β-Si3N4(0001) with 6.0 NH2 and 6.0 NH per nm², band of the wag of CH2 bonded to two C (mixed with the bend of CH bonded to two C and Ru; C-C stretch of CH bonded to two C and Ru; one mode per cell) at the reacting site after the step N-H* + Ru(EtCp)(dmpd) → N-Ru(EtCp)* + Hdmpd (dmpd = 2,4-dimethylpentadienyl), 1.5 nm² cell by r²SCAN+rVV10 (remark: not checked against measurements; the product may have lower forms) -> infrared intensity (per cell, field normal to the surface) 4.9 km/mol
adsorbate-free Si(001)-(2x1), band of the antisymmetric Ge-H stretch of GeH2 bonded to Ge and Si (one mode per cell) at the reacting site after the step Ge2H6(g) → Ge2H5* + H* (at neighbouring atoms of two dimers in one row (bare Si and bare Si)), cell covering 2.4 square nanometres by PBEsol (remark: not checked against measurements; the product may have lower forms) -> infrared intensity (per cell, field normal to the surface) 0.8 km/mol
Q³ α-cristobalite SiO<sub>2</sub>(101) surface (4.9 SiOH nm⁻²), band of the Si-O stretch of OH bonded to Si (mixed with the motion of the slab's own bonds; 3 modes per cell) at the reacting site after the step O-H* + SiMe3(NMe2) → O-SiMe3* + HNMe2, cell covering 1.6 square nanometres by PBEsol (remark: not checked against measurements; the product may have lower forms; rough, from few k-points) -> infrared intensity (per cell, summed over both in-plane directions) 230 km/mol
bare InP(110), band of the symmetric Hf-Cl stretch of Cl bonded to Hf and In (mixed with the Hf-P stretch of P bonded to Hf and three In; one mode per cell) at the reacting site after the step HfCl4 → HfCl3* + Cl*, 1.5 nm² cell by PBEsol (remark: not checked against measurements; the product may have lower forms) -> infrared intensity (per cell, field normal to the surface) 8.9 km/mol